Computed values

Formula; System; Functional; Remark; Result
Si(100)-p(2×2) (clean, buckled dimers); "Si atom (bonded to N and 3 C; one of 2 alike) of intact adsorbed SiMe3(NHSiMe3), surface coverage 0.85 nm⁻²"; HSE06 ΔSCF on r2SCAN+rVV10 geometries; "not checked against measurements; at best metastable, as a reacted form is lower"; core-level Si 2p3/2 binding-energy shift (relative to Si bonded to N and 3 C in gaseous SiMe3(NHSiMe3)) 0.76 eV
clean α-Al₂O₃(0001); Si atom (bonded to H and 3 N) of intact adsorbed SiH(NMe2)3, surface coverage 0.73 nm⁻²; r2SCAN ΔSCF on r2SCAN+rVV10 geometries; not checked against measurements; "core-level Si 2p3/2 binding-energy shift (relative to Si bonded to H and 3 N in gaseous SiH(NMe2)3) 1.81 eV; initial-state part of the Si 2p3/2 shift (relative to Si bonded to H and 3 N in gaseous SiH(NMe2)3) 2.75 eV; final-state (screening) part of the Si 2p3/2 shift (relative to Si bonded to H and 3 N in gaseous SiH(NMe2)3) -0.94 eV"
α-quartz SiO2(10-10) with 7.6 vicinal silanols per nm²; "Si atom (in C3H9Si; bonded to 3 C, and to O of the surface) of the adsorbed product of the step O-H* + SiMe3(NMe2) → O-SiMe3* + HNMe2, surface coverage 0.76 nm⁻²"; PBEsol ΔSCF on r2SCAN+rVV10 geometries; "not checked against measurements; the product may have lower forms"; core-level Si 2p3/2 binding-energy shift (relative to Si bonded to N and 3 C in gaseous SiMe3(NMe2)) 0.62 eV
OH-terminated amorphous InGaZnO₄ (6.9 OH nm⁻²); "Si atom (in ClH2Si; bonded to 2 H and Cl, and to O of the surface) of reacted SiH2Cl2 (split into ClH2Si (on O) and Cl (on Ga)), surface coverage 0.86 nm⁻²"; r2SCAN ΔSCF on r2SCAN+rVV10 geometries; "not checked against measurements; one small patch, and a learned potential made the glass; the surface is metastable, as it has a lower form; other products may be lower"; "core-level Si 2p3/2 binding-energy shift (relative to Si bonded to 2 H and 2 Cl in gaseous SiH2Cl2) -2.07 eV; initial-state part of the Si 2p3/2 shift (relative to Si bonded to 2 H and 2 Cl in gaseous SiH2Cl2) -1.01 eV; final-state (screening) part of the Si 2p3/2 shift (relative to Si bonded to 2 H and 2 Cl in gaseous SiH2Cl2) -1.06 eV"
clean TiN(100); "Si atom (in H9NSi3; bonded to 4 H and N, and to N of the surface) of reacted trisilylamine (rearranged), surface coverage 0.86 nm⁻²"; PBEsol ΔSCF on r2SCAN+rVV10 geometries; "not checked against measurements; other products may be lower"; core-level Si 2p3/2 binding-energy shift (relative to Si bonded to 3 H and N in gaseous SiH3(NSi2H6), after adding the adsorbate-free surface's work function) -2.90 eV
pristine Ru(0001); "Si atom (in C2H6FSi; bonded to F and 2 C, and to Ru of the surface) of reacted SiMe3F (split into C2H6FSi (on Ru) and CH3 (on Ru)), surface coverage 0.99 nm⁻²"; PBEsol ΔSCF on r2SCAN+rVV10 geometries; "not checked against measurements; other products may be lower"; core-level Si 2p3/2 binding-energy shift (relative to Si bonded to F and 3 C in gaseous SiMe3F, after adding the adsorbate-free surface's work function) -1.42 eV
bare MgO(100); Si atom (bonded to N and 3 C) of intact adsorbed SiMe3(NMe2), coverage 0.71 per nm²; HSE06 ΔSCF on r2SCAN+rVV10 geometries; not checked against measurements; core-level Si 2p3/2 binding-energy shift (relative to Si bonded to N and 3 C in gaseous SiMe3(NMe2)) -0.13 eV
hydroxylated monoclinic HfO2(-111), with 2.3 terminal OH and 2.3 bridging OH per nm²; "Si atom (in C4H12NSi; bonded to N and 2 C, and to O of the surface) of the adsorbed product of the step O-H* + SiMe2(NMe2)2 → O-SiMe2(NMe2)* + HNMe2, coverage 0.76 per nm²"; PBEsol ΔSCF on r2SCAN+rVV10 geometries; "not checked against measurements; the product may have lower forms"; core-level Si 2p3/2 binding-energy shift (relative to Si bonded to 2 N and 2 C in gaseous SiMe2(NMe2)2) 0.04 eV
β-Si3N4(0001) with 6.0 NH2 and 6.0 NH per nm²; "Si atom (in C3H9Si; bonded to 3 C, and to N of the surface) of the adsorbed product of the step N-H* + SiMe3Cl → N-SiMe3* + HCl, coverage 0.67 per nm²"; HSE06 ΔSCF on r2SCAN+rVV10 geometries; "not checked against measurements; the product may have lower forms"; core-level Si 2p3/2 binding-energy shift (relative to Si bonded to 3 C and Cl in gaseous SiMe3Cl) -2.34 eV
Ir(111) slab with a p(2×2) array of O adatoms in threefold fcc positions (¼ monolayer); Si atom (bonded to 2 H, and to O and Ir of the surface) of intact adsorbed SiH2, surface coverage 0.98 nm⁻²; RPBE ΔSCF on r2SCAN+rVV10 geometries; "not checked against measurements; at best metastable, as a reacted form is lower; a bond of the surface opens"; core-level Si 2p3/2 binding-energy shift (relative to Si bonded to 2 H in gaseous SiH2, after adding the adsorbate-free surface's work function) -3.30 eV
Si-terminated bare CoSi₂(111) surface (outermost trilayer Si-Co-Si); Si atom (bonded to H and 3 N) of intact adsorbed SiH(NMe2)3, surface coverage 0.91 nm⁻²; r2SCAN ΔSCF on r2SCAN+rVV10 geometries; "not checked against measurements; at best metastable, as a reacted form is lower; the hole is probably overscreened in this small cell"; "core-level Si 2p3/2 binding-energy shift (relative to Si bonded to H and 3 N in gaseous SiH(NMe2)3, after adding the adsorbate-free surface's work function) 1.54 eV; final-state (screening) part of the Si 2p3/2 shift (relative to Si bonded to H and 3 N in gaseous SiH(NMe2)3, after adding the adsorbate-free surface's work function) -2.04 eV"
pristine Mo(110); "Si atom (in SiH; bonded to H, and to 4 Mo of the surface) of reacted SiH2 (split into SiH (on Mo) and H (on Mo)), surface coverage 0.89 nm⁻²"; RPBE ΔSCF on r2SCAN+rVV10 geometries; "not checked against measurements; other products may be lower"; core-level Si 2p3/2 binding-energy shift (relative to Si bonded to 2 H in gaseous SiH2, after adding the adsorbate-free surface's work function) -5.11 eV